Calculated properties

AgCuZrS3 in Pnma by r2SCAN meta-GGA => E(VB) − E(VB−1) 0.00 eV
K3Se8UY3 in R-3m by r2SCAN+rVV10 => energy above the ground-state hull 9 meV/atom, E$_{coh}$ per atom 4.84 eV/atom, density 4.55 g/cm3, SOC-corrected formation energy -1.942 eV/atom